zinc-blende GaSb (F-43m), Ta substituting for Ga, 6.25% Ta | PBEsol | calculated E_LUMO − E_HOMO: 0.000 eV
MgCdZnO3 (C2/m), silver on the magnesium site (Ag_Mg), 1 in 6 | HSE06 | calculated E_LUMO − E_HOMO: 1.419 eV | net spin magnetic moment per cell: 1 μ_B | highest spin magnetic moment among all atomic sites: 0.476 μ_B